Calculated properties

Calculations on an O atom (bonded to 1 In and 2 Ga; to 3 Ga without the defect; 1.67 Å from the defect) at an O vacancy with two H 3.5 and 4.1 Å away (charge 0; as two H on metals; the missing O was bonded to 1 In and 2 Ga; the metals nearest to the vacant site are Ga at 2.0 Å, In at 2.0 Å, Ga at 2.3 Å, In at 3.0 Å and In at 3.5 Å) in amorphous ternary oxide containing indium and gallium in a mole ratio of 1 to 2 with HSE06 on r²SCAN geometries (remark: such values missed their lab check; a learned potential made the glass) yield a ¹⁷O quadrupolar coupling constant C_Q of 6.85 MHz. With DFT-r2SCAN, we obtain for an O atom (bonded to 1 Ga and 2 Zn; 2.89 Å from the defect) at interstitial H (charge -1; as H on metal; nearest metals Zn at 1.6 Å, Zn at 1.6 Å, Ga at 2.7 Å, Ga at 3.0 Å and Ga at 3.4 Å) in amorphous ternary oxide containing gallium and zinc in a mole ratio of 1 to 1 (remark: such values missed their lab check; a learned potential made the glass; usually not the lowest form at this charge; includes a lasting rearrangement of the glass) a ¹⁷O quadrupolar coupling constant C_Q of 5.03 MHz and an EFG asymmetry parameter η of 0.50. Calculations on an O atom (bonded to 2 In and 1 Ga; 3.62 Å from the defect) at interstitial H (charge -1; as a hydroxyl; nearest metals Ga at 2.4 Å, In at 2.7 Å, Ga at 2.8 Å, Ga at 3.0 Å and Ga at 3.0 Å) in amorphous 3:2:1 indium-gallium-zinc oxide with LAK on r²SCAN geometries (remark: such values missed their lab check; a learned potential made the glass; metals trap two of the electrons, and in HSE06 such forms are almost never as stable as charge +1) yield a ¹⁷O quadrupolar coupling constant C_Q of 4.94 MHz. With LAK on r²SCAN geometries, we obtain for an O atom (of a hydroxyl; neighbours Ga at 1.88 Å (which has 4 O), Ga at 1.88 Å (4 O); H at 1.015 Å; 1.01 Å from the defect) at interstitial H (charge +1; as a hydroxyl; nearest metals Ga at 2.4 Å, Ga at 2.6 Å, Zn at 2.6 Å, Ga at 2.6 Å and Zn at 3.2 Å) in amorphous ternary oxide containing gallium and zinc in a mole ratio of 2 to 1 (remark: such values missed their lab check; a learned potential made the glass) a ¹⁷O quadrupolar coupling constant C_Q of 6.39 MHz and an EFG asymmetry parameter η of 0.45. Calculations on an O atom (bonded to 2 In and 1 Ga; 3.83 Å from the defect) at an O vacancy (charge +2; the missing O was bonded to 1 In and 2 Ga; nearest metals Ga at 2.2 Å, Ga at 2.4 Å, Ga at 2.8 Å, Ga at 2.8 Å and In at 2.9 Å) in amorphous ternary oxide containing indium and gallium in a mole ratio of 1 to 5 with DFT-r2SCAN (remark: such values missed their lab check; a learned potential made the glass) yield a ¹⁷O quadrupolar coupling constant C_Q of 5.17 MHz and an EFG asymmetry parameter η of 0.34. With DFT-r2SCAN, we obtain for an O atom (bonded to 2 Ga and 1 Zn; 3.38 Å from the defect) at an O vacancy (charge +2; the missing O was bonded to 1 Ga and 3 Zn; nearest metals Zn at 2.3 Å, Zn at 2.8 Å, Zn at 3.3 Å, Zn at 3.3 Å and Zn at 3.6 Å) in amorphous ternary oxide containing gallium and zinc in a mole ratio of 1 to 2 (remark: such values missed their lab check; a learned potential made the glass; includes a lasting rearrangement of the glass) a ¹⁷O quadrupolar coupling constant C_Q of 4.88 MHz and an EFG asymmetry parameter η of 0.44. With DFT-r2SCAN, we obtain for an O atom (bonded to 3 In and 1 Ga; 3.03 Å from the defect) at an O vacancy holding two H (charge 0; as two H on metals; the missing O was bonded to 4 In; nearest metals In at 2.2 Å, In at 2.2 Å, In at 2.2 Å, In at 2.4 Å and In at 3.7 Å) in amorphous ternary oxide containing indium and gallium in a mole ratio of 3 to 1 (remark: such values missed their lab check; a learned potential made the glass) a ¹⁷O quadrupolar coupling constant C_Q of -3.28 MHz and an EFG asymmetry parameter η of 0.88. With LAK on r²SCAN geometries, we obtain for an O atom (neighbours In at 2.15 Å (which has 5 O), In at 2.16 Å (6 O), In at 2.25 Å (4 O), In at 2.34 Å (5 O); 2.33 Å from the defect) at an O vacancy (charge 0; the missing O was bonded to 4 In; nearest metals In at 1.7 Å, In at 2.2 Å, In at 2.3 Å, In at 2.6 Å and In at 3.8 Å) in amorphous In2O3 (remark: such values missed their lab check; a learned potential made the glass; it may ionize in a larger cell; includes a lasting rearrangement of the glass) a ¹⁷O quadrupolar coupling constant C_Q of -2.65 MHz and an EFG asymmetry parameter η of 0.19. With HSE06 on r²SCAN geometries, we obtain for an O atom (bonded to 4 Zn; 3.03 Å from the defect) at an O vacancy with one H 2.2 Å away (charge -1; as H on metal; the missing O was bonded to 4 Zn; the metals nearest to the vacant site are Zn at 1.6 Å, Zn at 1.6 Å, Zn at 1.9 Å, Zn at 2.3 Å and Zn at 3.4 Å) in amorphous In-Zn oxide (In:Zn = 1:5) (remark: such values missed their lab check; a learned potential made the glass; it may ionize in a larger cell; metals trap two of the electrons, and in HSE06 such forms are almost never as stable as charge +1) a ¹⁷O quadrupolar coupling constant C_Q of -3.38 MHz. With HSE06 on r²SCAN geometries, we obtain for an O atom (bonded to 1 In and 3 Zn; 1.57 Å from the defect) at an O vacancy (charge +2; the missing O was bonded to 2 In and 2 Zn; nearest metals Zn at 1.7 Å, In at 2.2 Å, In at 2.3 Å, Zn at 2.9 Å and Zn at 3.2 Å) in amorphous ternary oxide containing indium and zinc in a mole ratio of 1 to 2 (remark: such values missed their lab check; a learned potential made the glass) a ¹⁷O quadrupolar coupling constant C_Q of 1.84 MHz. With HSE06 on r²SCAN geometries, we obtain for an O atom (bonded to 4 Ga; 3.33 Å from the defect) at interstitial H (charge -1; as H on metal; nearest metals Ga at 1.6 Å, Ga at 2.8 Å, Ga at 2.9 Å, Ga at 3.0 Å and Ga at 3.2 Å) in amorphous Ga2O3 (remark: such values missed their lab check; a learned potential made the glass; usually not the lowest form at this charge) a ¹⁷O quadrupolar coupling constant C_Q of 3.01 MHz. Calculations on an O atom (bonded to 1 Ga and 3 Zn; 3.12 Å from the defect) at an O vacancy with one H 2.8 Å away (charge -1; as H on metal; the missing O was bonded to 1 In, 1 Ga and 2 Zn; the metals nearest to the vacant site are Ga at 1.5 Å, In at 1.8 Å, Zn at 2.7 Å, Zn at 2.9 Å and Zn at 3.0 Å) in amorphous 3:1:2 indium-gallium-zinc oxide with DFT-r2SCAN (remark: such values missed their lab check; a learned potential made the glass; it may ionize in a larger cell; metals trap two of the electrons, and in HSE06 such forms are almost never as stable as charge +1) yield a ¹⁷O quadrupolar coupling constant C_Q of -3.06 MHz and an EFG asymmetry parameter η of 0.86. With DFT-r2SCAN, we obtain for an O atom (bonded to 1 In and 2 Ga; 3.68 Å from the defect) at interstitial H (charge +1; as a hydroxyl; nearest metals Ga at 2.4 Å, Ga at 2.5 Å, Ga at 3.2 Å, Ga at 3.2 Å and In at 3.5 Å) in amorphous 2:3:1 indium-gallium-zinc oxide (remark: such values missed their lab check; a learned potential made the glass; includes a lasting rearrangement of the glass) a ¹⁷O quadrupolar coupling constant C_Q of 4.34 MHz and an EFG asymmetry parameter η of 0.85. With r²SCAN with semicore states, we obtain for an O atom (bonded to 2 In and 2 Zn at 1.97 to 2.22 Å) in amorphous In-Ga-Zn oxide (In:Ga:Zn = 5:1:6) (defect-free, quenched sample 5) (remark: such values missed their lab check; a learned potential made the glass) a ¹⁷O quadrupolar coupling constant C_Q of 2.98 MHz. With HSE06 on r²SCAN geometries, we obtain for an O atom (bonded to 1 In, 1 Ga and 1 Zn; 2.92 Å from the defect) at an O vacancy with one H 3.9 Å away (charge +1; as H on metal; the missing O was bonded to 1 In and 3 Zn; the metals nearest to the vacant site are Zn at 2.0 Å, Zn at 2.1 Å, Zn at 2.4 Å, In at 2.5 Å and In at 3.0 Å) in amorphous In-Ga-Zn oxide (In:Ga:Zn = 3:1:1) (remark: such values missed their lab check; a learned potential made the glass) a ¹⁷O quadrupolar coupling constant C_Q of 4.88 MHz. Calculations on an O atom (bonded to 2 In and 1 Ga at 1.83 to 2.15 Å) in amorphous ternary oxide containing indium and gallium in a mole ratio of 2 to 1 (defect-free, melt-quenched sample 3) with r²SCAN with semicore states (remark: such values missed their lab check; a learned potential made the glass) yield a ¹⁷O quadrupolar coupling constant C_Q of 3.64 MHz. With DFT-r2SCAN, we obtain for an O atom (bonded to 2 Ga and 1 Zn; 2.63 Å from the defect) (the lower in coupling of 2 such) at an O vacancy with one H 3.7 Å away (charge -1; as H on metal; the missing O was bonded to 2 Ga and 1 Zn; the metals nearest to the vacant site are Zn at 1.4 Å, In at 1.9 Å, Zn at 2.3 Å, Ga at 3.0 Å and Zn at 3.3 Å) in amorphous In-Ga-Zn oxide (In:Ga:Zn = 1:1:2) (remark: such values missed their lab check; a learned potential made the glass; metals trap two of the electrons, and in HSE06 such forms are almost never as stable as charge +1) a ¹⁷O quadrupolar coupling constant C_Q of 4.84 MHz and an EFG asymmetry parameter η of 0.13. Calculations on an O atom (bonded to 2 In and 1 Ga at 1.86 to 2.10 Å) in amorphous 2:1:2 indium-gallium-zinc oxide (defect-free, melt-quenched sample 7) with r²SCAN with semicore states (remark: such values missed their lab check; a learned potential made the glass) yield a ¹⁷O quadrupolar coupling constant C_Q of 6.05 MHz. Calculations on an O atom (neighbours In at 2.15 Å (which has 6 O), In at 2.15 Å (6 O), In at 2.18 Å (5 O), In at 2.19 Å (5 O); 2.98 Å from the defect) at an O vacancy holding one H (charge +1; as H on metal; the missing O was bonded to 2 In and 2 Zn; nearest metals Zn at 2.0 Å, In at 2.3 Å, In at 2.3 Å, Zn at 3.0 Å and Zn at 3.1 Å) in amorphous 2:1:3 indium-gallium-zinc oxide with HSE06 on r²SCAN geometries (remark: such values missed their lab check; a learned potential made the glass) yield a ¹⁷O quadrupolar coupling constant C_Q of 2.03 MHz and an EFG asymmetry parameter η of 0.71. With DFT-r2SCAN, we obtain for an O atom (bonded to 1 In and 2 Ga; 3.03 Å from the defect) at an O vacancy (charge 0; the missing O was bonded to 1 Ga and 2 Zn; nearest metals Zn at 1.5 Å, Ga at 1.7 Å, Zn at 1.9 Å, Ga at 3.2 Å and In at 3.6 Å) in amorphous 1:4:1 indium-gallium-zinc oxide (remark: such values missed their lab check; a learned potential made the glass; includes a lasting rearrangement of the glass) a ¹⁷O quadrupolar coupling constant C_Q of 5.20 MHz and an EFG asymmetry parameter η of 0.11. Calculations on an O atom (bonded to 4 In; 3.99 Å from the defect) at interstitial H (charge -1; as a hydroxyl; nearest metals Zn at 2.6 Å, Zn at 2.6 Å, In at 2.6 Å, In at 2.6 Å and Ga at 2.7 Å) in amorphous In-Ga-Zn oxide (In:Ga:Zn = 5:1:3) with HSE06 on r²SCAN geometries (remark: such values missed their lab check; a learned potential made the glass; metals trap two of the electrons, and in HSE06 such forms are almost never as stable as charge +1; includes a lasting rearrangement of the glass) yield a ¹⁷O quadrupolar coupling constant C_Q of 2.62 MHz. With DFT-r2SCAN, we obtain for an O atom (bonded to 3 In and 1 Ga; to 1 In and 2 Ga without the defect; 2.32 Å from the defect) at an O vacancy (charge +2; the missing O was bonded to 1 In and 2 Ga; nearest metals Ga at 2.1 Å, In at 2.3 Å, Ga at 2.4 Å, Ga at 3.0 Å and In at 3.5 Å) in amorphous In-Ga oxide (In:Ga = 1:1) (remark: such values missed their lab check; a learned potential made the glass) a ¹⁷O quadrupolar coupling constant C_Q of 3.70 MHz and an EFG asymmetry parameter η of 0.78. With r²SCAN with semicore states, we obtain for an O atom (bonded to 3 In and 1 Ga at 1.84 to 2.36 Å) in amorphous 2:1:1 indium-gallium-zinc oxide (defect-free, melt-quenched sample 8) (remark: such values missed their lab check; a learned potential made the glass) a ¹⁷O quadrupolar coupling constant C_Q of -2.06 MHz. Calculations on an O atom (bonded to 4 In; 2.60 Å from the defect) at interstitial H (charge +1; as a hydroxyl; nearest metals Ga at 2.4 Å, In at 2.6 Å, In at 2.8 Å, In at 2.9 Å and Zn at 3.2 Å) in amorphous 10:1:1 indium-gallium-zinc oxide with LAK on r²SCAN geometries (remark: such values missed their lab check; a learned potential made the glass; includes a lasting rearrangement of the glass) yield a ¹⁷O quadrupolar coupling constant C_Q of -1.19 MHz.